the aqueous cleavage of the Si-O bond of Si(CH3)3-OSiH3 (a cluster model of a low-k organosilicate) by HF2⁻ with NH4⁺, 3 further explicit waters, etchant at 1 mol/L, its parts already together, direct path with no adduct by PBE0-D3(BJ)/SMD//B3LYP-D4 (remark: this method missed its lab check) → ΔG of the reactant complex vs. separated reactants (25 °C) 31.0 kJ mol⁻¹, transition-state free energy relative to infinitely separated reactants at 25 °C (Si–F bond forms as Si–O bond breaks, with H transfer) 84.8 kJ mol⁻¹, ΔG of the product complex vs. separated reactants (25 °C) 20.2 kJ mol⁻¹
B–O bond cleavage in B(OH)₂-OSi(OH)₃ (a borosilicate glass cluster model) by HF in aqueous solution, extra explicit waters: 3, etchant: 1 M, mechanism: associative by PBE0-D3(BJ)/SMD//B3LYP-D4 (remark: this method missed its lab check) → ΔG of the reactant complex vs. separated reactants (25 °C) 11.0 kJ mol⁻¹, ΔG_TS1 referenced to the separate reactants (B–F bond making and H transfer, T = 25 °C) 47.3 kJ mol⁻¹, G_rel of the 1st intermediate (adduct, T = 25 °C, referenced to separated reactants) 16.9 kJ mol⁻¹, ΔG(separated reactants → adduct Int2) at 25 °C 29.2 kJ mol⁻¹, relative Gibbs energy of TS3 (B-O scission, 25 °C, separated reactants = 0) 42.5 kJ mol⁻¹, ΔG of the product complex vs. separated reactants (25 °C) 10.1 kJ mol⁻¹
aqueous cleavage of the Al-F bond of [AlF(H2O)4-F]⁺ by F⁻, 3 added explicit waters, c(etchant) = 1 mol/L, via initial addition of the new group to the metal by LC-ωPBE-D3(BJ)/SMD//B3LYP-D4 (remark: this method missed its lab check) → ΔG of the reactant complex vs. separated reactants (25 °C) -8.9 kJ mol⁻¹, Gibbs free energy of the first transition state (Al-F bond formation) relative to the separated reactants at 25 °C 30.3 kJ mol⁻¹, relative Gibbs energy ΔG of the intermediate (bond uncleaved, incoming non-water group bound to the metal, 25 °C, separated reactants as zero) -30.0 kJ mol⁻¹, ΔG‡(TS2) with respect to the separated reactants for Al–F bond scission at 25 °C 30.9 kJ mol⁻¹, ΔG of the product complex vs. separated reactants (25 °C) -11.5 kJ mol⁻¹
Si-N cleavage by F⁻(aq) + NH₄⁺(aq) in Si(NHSiH₃)₃-NH₂ (SiN cluster model), associative reaction path, 1 M etchant as a preformed complex, 3 added explicit waters by PBE0-D3(BJ)/SMD//B3LYP-D4 (remark: this method missed its lab check) → ΔG of the reactant complex vs. separated reactants (25 °C) 22.5 kJ mol⁻¹, Gibbs free energy of the first transition state (Si-F bond formation) relative to the separated reactants at 25 °C 49.2 kJ mol⁻¹, Gibbs free energy of the intermediate (adduct) relative to the separated reactants at 25 °C -7.0 kJ mol⁻¹, ΔG‡(TS2) with respect to the separated reactants for Si–N bond scission at 25 °C 14.8 kJ mol⁻¹, ΔG of the product complex vs. separated reactants (25 °C) -14.7 kJ mol⁻¹
wet-etch step in which HF₂⁻(aq) breaks the Si-Si bond of SiH₂(OH)-Si(GeH₃)₃ (cluster model of SiGe), extra explicit waters: 3, etchant: 1 M, mechanism: associative by PBE0-D3(BJ)/SMD//B3LYP-D4 (remark: this method missed its lab check) → ΔG of the reactant complex vs. separated reactants (25 °C) 22.2 kJ mol⁻¹, Gibbs free energy of the first transition state (Si-F bond formation) relative to the separated reactants at 25 °C 60.1 kJ mol⁻¹, G_rel of the 1st intermediate (adduct, T = 25 °C, referenced to separated reactants) 39.5 kJ mol⁻¹, free energy of the second transition state (Si–Si bond breaking) with respect to the isolated reactants at 25 °C 42.5 kJ mol⁻¹, G(INT2) − G(separated reactants) at 25 °C (bond broken, new group on the center) 32.8 kJ mol⁻¹, ΔG(separated reactants → H-transfer TS3) at 25 °C 38.0 kJ mol⁻¹
HF-mediated Ge–Si bond scission in the SiGe model cluster GeH(OH)₂-SiH₃ in water, extra explicit waters: 3, etchant: 1 M, mechanism: associative by LC-ωPBE-D3(BJ)/SMD//B3LYP-D4 (remark: this method missed its lab check) → ΔG of the reactant complex vs. separated reactants (25 °C) 17.7 kJ mol⁻¹, G_rel of the 1st intermediate (adduct, T = 25 °C, referenced to separated reactants) 61.2 kJ mol⁻¹, ΔG‡(TS2) with respect to the separated reactants for Ge–Si bond scission at 25 °C 169.0 kJ mol⁻¹, G(INT2) − G(separated reactants) at 25 °C (bond broken, new group on the center) 163.4 kJ mol⁻¹, ΔG of the product complex vs. separated reactants (25 °C) -9.1 kJ mol⁻¹
the aqueous cleavage of the Si-Si bond of SiH2(OH)-SiH2BH3⁻ (a cluster model of boron-doped silicon) by F⁻, 3 further explicit waters, etchant at 1 mol/L, associative path by PBE0-D3(BJ)/SMD//B3LYP-D4 (remark: this method missed its lab check; continuum solvation is poor at so high a charge) → ΔG of the reactant complex vs. separated reactants (25 °C) 26.5 kJ mol⁻¹, Gibbs free energy of the first transition state (Si-F bond formation) relative to the separated reactants at 25 °C 74.9 kJ mol⁻¹, Gibbs free energy of the intermediate (adduct) relative to the separated reactants at 25 °C 57.4 kJ mol⁻¹, ΔG(25 °C) for separated reactants → TS2 (2 H transfers accompanying Si–Si cleavage) 127.7 kJ mol⁻¹, ΔG of the product complex vs. separated reactants (25 °C) -48.0 kJ mol⁻¹
Si-O bond-breaking step in wet etching of low-k SiCOH (modeled by the Si(CH₃)(OH)₂-OSiH₃ cluster) by aqueous HF₂⁻, extra explicit waters: 3, etchant: 1 M, mechanism: associative by PBE0-D3(BJ)/SMD//B3LYP-D4 (remark: this method missed its lab check) → ΔG of the reactant complex vs. separated reactants (25 °C) 10.6 kJ mol⁻¹, ΔG_TS1 referenced to the separate reactants (Si–F bond making and H transfer, T = 25 °C) 62.1 kJ mol⁻¹, Gibbs free energy of the intermediate (adduct) relative to the separated reactants at 25 °C 52.5 kJ mol⁻¹, ΔG_TS2 (Si-O breaking + H transfer, T = 25 °C, relative to the free reactants) 57.2 kJ mol⁻¹, ΔG of the product complex vs. separated reactants (25 °C) 6.6 kJ mol⁻¹
aqueous reaction in which H₂O₂ oxidizes the germanium cluster model GeH(GeH₃)₂-H at its Ge–H bond, 2 additional explicit water molecules, 1 M etchant, single-step oxidation by r2SCAN-D4/SMD//B3LYP-D4 (remark: this method missed its lab check) → ΔG of the reactant complex vs. separated reactants (25 °C) 26.1 kJ mol⁻¹, relative Gibbs free energy of the TS (separated reactants = 0, 25 °C, forms Ge-O and H-O, breaks Ge-H and O-O, transfers 3 H) 85.9 kJ mol⁻¹, ΔG of the product complex vs. separated reactants (25 °C) -337.6 kJ mol⁻¹
the aqueous cleavage of the In-N bond of In(OH)F(H2O)-NHIn(OH)2(H2O) (a cluster model of InN) by HF, 3 further explicit waters, etchant at 1 mol/L, a path on which the metal first binds the new group by PBE0-D3(BJ)/SMD//B3LYP-D4 (remark: this method missed its lab check; includes the metal's uptake of water; the metal may hold too few waters; forms with a further bridge, which can be much lower, were left out) → ΔG of the reactant complex vs. separated reactants (25 °C) -47.7 kJ mol⁻¹, free energy of TS1 (forming In-F, breaking In-O) relative to isolated reactants at 25 °C -7.7 kJ mol⁻¹, relative Gibbs energy ΔG of the intermediate (bond uncleaved, incoming non-water group bound to the metal, 25 °C, separated reactants as zero) -53.9 kJ mol⁻¹, ΔG_TS2 (In-N breaking + H transfer, T = 25 °C, relative to the free reactants) 5.2 kJ mol⁻¹, ΔG of the product complex vs. separated reactants (25 °C) -58.0 kJ mol⁻¹
Si(OH)F-Si + H₂O₂ reaction (aqueous Si-Si oxidation, Si(100) modeled as an edge of the H-terminated Si10 cage), stepwise oxidation mechanism, 3 additional explicit waters, etchant concentration 1 mol/L by r2SCAN-D4/SMD//B3LYP-D4 (remark: this method missed its lab check) → ΔG of the reactant complex vs. separated reactants (25 °C) 16.3 kJ mol⁻¹, Gibbs free energy of the intermediate (adduct) relative to the separated reactants at 25 °C 35.6 kJ mol⁻¹, free energy of the second transition state (Si–O bond forming, Si–Si and O–O bonds breaking, hydrogen transfer) with respect to the isolated reactants at 25 °C 30.4 kJ mol⁻¹, ΔG of the product complex vs. separated reactants (25 °C) -501.6 kJ mol⁻¹
hydrolytic cleavage of Ge–H by liquid water in the GeH₂(SiH₃)–H cluster representing SiGe, model with 3 extra explicit waters, reacting directly in pure water without forming an adduct by DLPNO-CCSD(T)/CBS//B3LYP-D4 plus ωB97M-V/SMD solvation (remark: this method missed its lab check) → ΔG of the reactant complex vs. separated reactants (25 °C) 24.0 kJ mol⁻¹, free energy barrier measured from the isolated reactants at 25 °C for forming Ge–O and breaking Ge–H with 4 H transfers 210.8 kJ mol⁻¹, ΔG of the product complex vs. separated reactants (25 °C) 27.8 kJ mol⁻¹
aqueous cleavage of the Ge-Cl bond of Ge(OH)3-Cl by HF with H3O⁺, associative reaction path, 1 M etchant as a preformed complex, 3 added explicit waters by PBE0-D3(BJ)/SMD//B3LYP-D4 (remark: this method missed its lab check) → ΔG of the reactant complex vs. separated reactants (25 °C) 21.7 kJ mol⁻¹, ΔG_TS1 referenced to the separate reactants (Ge–F bond making and H transfer, T = 25 °C) 31.9 kJ mol⁻¹, Gibbs free energy of the intermediate (adduct) relative to the separated reactants at 25 °C 22.6 kJ mol⁻¹, ΔG‡(TS2) with respect to the separated reactants for Ge–Cl bond scission at 25 °C 46.3 kJ mol⁻¹, ΔG of the product complex vs. separated reactants (25 °C) 39.5 kJ mol⁻¹
Ge–O bond scission in GeCl(OH)₂-OGeH₃, a molecular model of GeO₂, via acidic hydrolysis with H₃O⁺ in water, extra explicit waters: 3, etchant: 1 M, mechanism: associative by r2SCAN-D4/SMD//B3LYP-D4 (remark: this method missed its lab check) → ΔG of the reactant complex vs. separated reactants (25 °C) 23.6 kJ mol⁻¹, ΔG_TS1 referenced to the separate reactants (Ge–O bond making and H transfer, T = 25 °C) 40.5 kJ mol⁻¹, G_rel of the 1st intermediate (adduct, T = 25 °C, referenced to separated reactants) 31.8 kJ mol⁻¹, relative Gibbs energy of TS2 (hydrogen transfer, 25 °C, separated reactants as zero) 30.4 kJ mol⁻¹, ΔG(separated reactants → adduct Int2) at 25 °C 31.5 kJ mol⁻¹, relative Gibbs energy of TS3 (Ge-O scission, 25 °C, separated reactants = 0) 47.7 kJ mol⁻¹
Al–O bond cleavage in the aluminum silicate cluster model [Al(OH)₃–OSi(OH)₃]⁻ by aqueous HCl, pathway with the new ligand coordinating to the metal first, 3 additional explicit waters, preformed etchant complex at 1 mol/L by ωB97M-V/SMD//B3LYP-D4 (remark: this method missed its lab check; includes the metal's uptake of water; the metal may hold too few waters; forms with a further bridge, which can be much lower, were left out) → ΔG of the reactant complex vs. separated reactants (25 °C) -35.4 kJ mol⁻¹, ΔG_TS1 referenced to the separate reactants (Al–Cl bond making and H transfer, T = 25 °C) 16.7 kJ mol⁻¹, relative Gibbs energy ΔG of the intermediate (bond uncleaved, incoming non-water group bound to the metal, 25 °C, separated reactants as zero) 3.8 kJ mol⁻¹, ΔG‡(TS2) with respect to the separated reactants for Al–O bond scission at 25 °C 14.2 kJ mol⁻¹, ΔG of the product complex vs. separated reactants (25 °C) -1.2 kJ mol⁻¹
aqueous cleavage of the Ge-Ge bond of GeH2(GeH3)-GeH3 (a cluster model of germanium) by acid hydrolysis with H3O⁺, direct mechanism with no adduct intermediate, 3 additional explicit waters, etchant concentration 1 mol/L by r2SCAN-D4/SMD//B3LYP-D4 (remark: this method missed its lab check) → ΔG of the reactant complex vs. separated reactants (25 °C) 33.6 kJ mol⁻¹, activation free energy with respect to the isolated reactants at 25 °C (Ge–Ge scission with Ge–O formation and 2 H transfers) 181.7 kJ mol⁻¹, ΔG of the product complex vs. separated reactants (25 °C) 54.8 kJ mol⁻¹
HCl-mediated Si–O bond scission in the SiO₂ model cluster Si(OH)₃-OSi(OH)₃ in water, associative reaction path, 1 M etchant as a preformed complex, 3 added explicit waters by LC-ωPBE-D3(BJ)/SMD//B3LYP-D4 (remark: this method missed its lab check) → ΔG of the reactant complex vs. separated reactants (25 °C) -1.0 kJ mol⁻¹, Gibbs free energy of the first transition state (Si-Cl bond formation and 2 H transfers) relative to the separated reactants at 25 °C 69.1 kJ mol⁻¹, Gibbs free energy of the intermediate (adduct) relative to the separated reactants at 25 °C 69.2 kJ mol⁻¹, ΔG‡(TS2) with respect to the separated reactants for Si–O bond scission at 25 °C 81.6 kJ mol⁻¹, ΔG of the product complex vs. separated reactants (25 °C) 51.4 kJ mol⁻¹
cleavage of the Si–H bond in the SiGe cluster model Si(GeH₃)₃–H by HF in aqueous solution, extra explicit waters: 3, etchant: 1 M, mechanism: associative by PBE0-D3(BJ)/SMD//B3LYP-D4 (remark: this method missed its lab check) → ΔG of the reactant complex vs. separated reactants (25 °C) 27.0 kJ mol⁻¹, Gibbs free energy of the intermediate (adduct) relative to the separated reactants at 25 °C 84.9 kJ mol⁻¹, free energy of the second transition state (Si–H bond breaking and hydrogen transfer) with respect to the isolated reactants at 25 °C 80.6 kJ mol⁻¹, ΔG of the product complex vs. separated reactants (25 °C) -10.1 kJ mol⁻¹
reaction of the OH⁻ anion with Si(OSiH₃)₃–OSiH₃ (model compound for SiO₂) that cleaves the Si–O linkage in water, extra explicit waters: 3, etchant: 1 M, mechanism: associative by ωB97M-V/SMD//B3LYP-D4 (remark: this method missed its lab check) → ΔG of the reactant complex vs. separated reactants (25 °C) 41.5 kJ mol⁻¹, Gibbs free energy of the first transition state (Si-O bond formation) relative to the separated reactants at 25 °C 54.2 kJ mol⁻¹, Gibbs free energy of the intermediate (adduct) relative to the separated reactants at 25 °C 1.8 kJ mol⁻¹, ΔG‡(TS2) with respect to the separated reactants for Si–O bond scission at 25 °C 28.5 kJ mol⁻¹, ΔG of the product complex vs. separated reactants (25 °C) -9.6 kJ mol⁻¹
reaction in water of the OH⁻ anion with the silicon nitride model compound Si(NHSiH₃)₂(NH₂)-NHSiH₃ to break the Si–N bond, extra explicit waters: 3, etchant: 1 M, mechanism: associative by ωB97M-V/C-PCM//B3LYP-D4 (remark: this method missed its lab check) → ΔG of the reactant complex vs. separated reactants (25 °C) 30.8 kJ mol⁻¹, Gibbs free energy of the first transition state (Si-O bond formation) relative to the separated reactants at 25 °C 59.0 kJ mol⁻¹, G_rel of the 1st intermediate (adduct, T = 25 °C, referenced to separated reactants) 30.2 kJ mol⁻¹, relative Gibbs energy of TS2 (hydrogen transfer, 25 °C, separated reactants as zero) 57.4 kJ mol⁻¹, ΔG(separated reactants → adduct Int2) at 25 °C 53.0 kJ mol⁻¹, ΔG of the product complex vs. separated reactants (25 °C) -23.1 kJ mol⁻¹
Si nitride Si-N scission by H₃PO₄ (Si(NH₂)(OH)₂-NH₂ cluster, aqueous phase), extra explicit waters: 3, etchant: 1 M, mechanism: associative by ωB97M-V/C-PCM//B3LYP-D4 (remark: this method missed its lab check) → ΔG of the reactant complex vs. separated reactants (25 °C) -17.6 kJ mol⁻¹, Gibbs free energy of the first transition state (Si-O bond formation) relative to the separated reactants at 25 °C 4.0 kJ mol⁻¹, G_rel of the 1st intermediate (adduct, T = 25 °C, referenced to separated reactants) -29.9 kJ mol⁻¹, G(TS2, 2 H transfers) − G(separated reactants) at 25 °C -13.3 kJ mol⁻¹, ΔG(separated reactants → adduct Int2) at 25 °C -59.7 kJ mol⁻¹, relative Gibbs energy of TS3 (Si-N scission, 25 °C, separated reactants = 0) -29.6 kJ mol⁻¹
the aqueous cleavage of the Hf-O bond of Hf(OH)3-OTi(OH)3 (a cluster model of doped or mixed HfO2) by water, 3 further explicit waters, in pure water, hydrolysis by PBE0-D3(BJ)/SMD//B3LYP-D4 (remark: this method missed its lab check; includes the metal's uptake of water; the metal may hold too few waters; forms with a further bridge, which can be much lower, were left out) → ΔG of the reactant complex vs. separated reactants (25 °C) -48.5 kJ mol⁻¹, Gibbs free energy of activation for Hf–O bond cleavage at 25 °C relative to the separated reactants 18.5 kJ mol⁻¹, ΔG of the product complex vs. separated reactants (25 °C) -12.7 kJ mol⁻¹
aqueous cleavage of the Si-N bond of Si(NH2)3-NHSiH3 (a cluster model of silicon nitride) by water (helped by NH4⁺), extra explicit waters: 3, etchant: 1 M, mechanism: associative by ωB97M-V/C-PCM//B3LYP-D4 (remark: this method missed its lab check) → ΔG of the reactant complex vs. separated reactants (25 °C) 19.8 kJ mol⁻¹, ΔG_TS1 referenced to the separate reactants (Si–O bond making and H transfer, T = 25 °C) 47.6 kJ mol⁻¹, G_rel of the 1st intermediate (adduct, T = 25 °C, referenced to separated reactants) 1.3 kJ mol⁻¹, relative Gibbs energy of TS2 (hydrogen transfer, 25 °C, separated reactants as zero) 17.0 kJ mol⁻¹, ΔG(separated reactants → adduct Int2) at 25 °C -15.6 kJ mol⁻¹, Int3 adduct free energy vs. free reactants (25 °C) -0.8 kJ mol⁻¹
the aqueous cleavage of the Si-Si bond of SiF3-Si(SiH3)3 (a cluster model of silicon) by OH⁻, 3 further explicit waters, etchant at 1 mol/L, associative path by PBE0-D3(BJ)/SMD//B3LYP-D4 (remark: this method missed its lab check) → ΔG of the reactant complex vs. separated reactants (25 °C) 46.6 kJ mol⁻¹, G_rel of the 1st intermediate (adduct, T = 25 °C, referenced to separated reactants) -67.9 kJ mol⁻¹, free energy of the second transition state (Si–Si bond breaking) with respect to the isolated reactants at 25 °C -30.3 kJ mol⁻¹, G(INT2) − G(separated reactants) at 25 °C (bond broken, new group on the center) -45.0 kJ mol⁻¹, relative Gibbs energy of IM3 at 25 °C (bond broken, new group bound to the center, separated reactants = 0) -35.8 kJ mol⁻¹, free energy of the H-transfer transition state TS4 relative to the isolated reactants at 25 °C -33.0 kJ mol⁻¹
Si–Si oxidation reaction between the HO₂⁻ anion and the Si(OH)₃–SiH₃ molecular cluster model of silicon in water, stepwise oxidation mechanism, 4 additional explicit waters, etchant concentration 1 mol/L by r2SCAN-D4/SMD//B3LYP-D4 (remark: this method missed its lab check) → ΔG of the reactant complex vs. separated reactants (25 °C) -20.7 kJ mol⁻¹, Gibbs free energy of the first transition state (Si-O bond formation) relative to the separated reactants at 25 °C 20.5 kJ mol⁻¹, Gibbs free energy of the intermediate (adduct) relative to the separated reactants at 25 °C -4.2 kJ mol⁻¹, free energy of the second transition state (Si–O bond forming, Si–Si and O–O bonds breaking, hydrogen transfer) with respect to the isolated reactants at 25 °C -8.0 kJ mol⁻¹, ΔG of the product complex vs. separated reactants (25 °C) -557.5 kJ mol⁻¹
aqueous-phase Si–H bond breaking induced by F⁻ in the SiH₂(SiH₃)–H cluster representing Si, extra explicit waters: 3, etchant: 1 M, mechanism: associative by r2SCAN-D4/SMD//B3LYP-D4 (remark: this method missed its lab check) → ΔG of the reactant complex vs. separated reactants (25 °C) 28.4 kJ mol⁻¹, Gibbs free energy of the first transition state (Si-F bond formation) relative to the separated reactants at 25 °C 60.3 kJ mol⁻¹, Gibbs free energy of the intermediate (adduct) relative to the separated reactants at 25 °C 56.9 kJ mol⁻¹, free energy of the second transition state (Si–H bond breaking and hydrogen transfer) with respect to the isolated reactants at 25 °C 96.3 kJ mol⁻¹, ΔG of the product complex vs. separated reactants (25 °C) -13.0 kJ mol⁻¹
the aqueous cleavage of the Si-O bond of Si(OH)3-OSi(OH)3 (a cluster model of SiO2) by H3PO4, 3 further explicit waters, etchant at 1 mol/L, associative path by PBE0-D3(BJ)/SMD//B3LYP-D4 (remark: this method missed its lab check) → ΔG of the reactant complex vs. separated reactants (25 °C) 1.3 kJ mol⁻¹, G_rel of the 1st intermediate (adduct, T = 25 °C, referenced to separated reactants) 53.4 kJ mol⁻¹, ΔG(separated reactants → adduct Int2) at 25 °C 72.1 kJ mol⁻¹, ΔG of the product complex vs. separated reactants (25 °C) 11.5 kJ mol⁻¹
Si-O bond-breaking step for hydrogen silsesquioxane (cluster model SiH(OH)₂-OSiH₃) reacting with HF in water, extra explicit waters: 3, etchant: 1 M, mechanism: associative by LC-ωPBE-D3(BJ)/SMD//B3LYP-D4 (remark: this method missed its lab check) → ΔG of the reactant complex vs. separated reactants (25 °C) 16.0 kJ mol⁻¹, ΔG_TS1 referenced to the separate reactants (Si–F bond making and H transfer, T = 25 °C) 58.0 kJ mol⁻¹, G_rel of the 1st intermediate (adduct, T = 25 °C, referenced to separated reactants) 43.1 kJ mol⁻¹, ΔG(separated reactants → adduct Int2) at 25 °C 36.0 kJ mol⁻¹, ΔG of the product complex vs. separated reactants (25 °C) 16.5 kJ mol⁻¹
Sn–O bond scission in Sn(OH)₃-OSn(OH)₃, a molecular model of SnO₂, via acidic hydrolysis with H₃O⁺ in water, no further explicit waters, etchant at 1 mol/L, hydrolysis by PBE0-D3(BJ)/SMD//B3LYP-D4 (remark: this method missed its lab check; includes the metal's uptake of water; the metal may hold too few waters; with so few waters the separated reactants lie too high, so the etchant seems too reactive; forms with a further bridge, which can be much lower, were left out) → ΔG of the reactant complex vs. separated reactants (25 °C) -60.7 kJ mol⁻¹, Gibbs energy of the transition state relative to the separated reactants (Sn-O breaks and H transfer, 25 °C) -16.1 kJ/mol, ΔG of the product complex vs. separated reactants (25 °C) -26.1 kJ mol⁻¹
Si–Si oxidation reaction between the HO₂⁻ anion and the SiF₃–SiH₃ molecular cluster model of silicon in water, stepwise oxidation mechanism, 3 additional explicit waters, etchant concentration 1 mol/L by LC-ωPBE-D3(BJ)/SMD//B3LYP-D4 (remark: this method missed its lab check) → ΔG of the reactant complex vs. separated reactants (25 °C) 18.7 kJ mol⁻¹, G_rel of the 1st intermediate (adduct, T = 25 °C, referenced to separated reactants) 12.6 kJ mol⁻¹, ΔG(separated reactants → adduct Int2) at 25 °C -63.7 kJ mol⁻¹, Gibbs free energy at 25 °C of the 3rd activated complex (Si-O bond making plus 3 hydrogen transfers) minus that of the isolated reactants 1.0 kJ mol⁻¹, Int3 adduct free energy vs. free reactants (25 °C) -28.8 kJ mol⁻¹, ΔG_IM4 relative to the sum of the isolated reactants (adduct, T = 25 °C) -52.3 kJ mol⁻¹
aqueous cleavage of the Ge-F bond of [GeF5-F]²⁻ by acid hydrolysis with H3O⁺, dissociative mechanism, 3 additional explicit waters, etchant concentration 1 mol/L by PBE0-D3(BJ)/SMD//B3LYP-D4 (remark: this method missed its lab check) → ΔG of the reactant complex vs. separated reactants (25 °C) -2.1 kJ mol⁻¹, Gibbs energy of the first transition state relative to the separated reactants (Ge-F breaks and H transfer, 25 °C) 57.6 kJ/mol, G_rel of the intermediate (bond cleaved without replacement, T = 25 °C, isolated reactants as zero) 48.3 kJ mol⁻¹, Gibbs energy at 25 °C of the second transition state, where the germanium–oxygen bond forms, referenced to infinitely separated reactants 57.4 kJ mol⁻¹, ΔG of the product complex vs. separated reactants (25 °C) 8.4 kJ mol⁻¹
aqueous-phase reaction of the [B(OH)F₂-F]⁻ anion with water to break the B-F bond, 3 further explicit waters, in pure water, dissociative path by LC-ωPBE-D3(BJ)/SMD//B3LYP-D4 (remark: this method missed its lab check) → ΔG of the reactant complex vs. separated reactants (25 °C) 19.3 kJ mol⁻¹, G_rel of the intermediate (bond cleaved without replacement, T = 25 °C, isolated reactants as zero) 88.4 kJ mol⁻¹, ΔG of the product complex vs. separated reactants (25 °C) 37.3 kJ mol⁻¹